First-principles data

Formula	Case	Functional	Remark	Total binding energy with respect to 2 isolated F atoms (positive = stable), with the charge state held at 0 [eV]	E$_{bind}$(2 F) referenced to free atoms, positive for binding, at E$_{F}$ = E$_{C}$ of a-Hf$_{0.5}$Zr$_{0.5}$O$_{2}$ [eV]
O vacancy decorated with 2 F atoms near the amorphous Hf$_{0.5}$Zr$_{0.5}$O$_{2}$/amorphous SiO$_{2}$ interface	d$_{int}$ = 1.2 Å (in a-Hf$_{0.5}$Zr$_{0.5}$O$_{2}$, from interface #1)	DFT-HSE06	one site in one model; includes a wider rearrangement of the stack; not checked against measurements	11.97	11.97